Cu4Ge2SeS5 (P1) by r2SCAN+D3(BJ)-ATM -> energy of mixing from Cu2GeSe3 and Cu2GeS3 in the Cc structure 7.949 meV/atom